Within PBEsol, CoIrNi2Si8 [R-3m] is found to have a formation energy per atom of -0.52 eV atom⁻¹.
Within PBE, CSi4 [C2/m] is found to have a formation energy per atom of 0.35 eV atom⁻¹.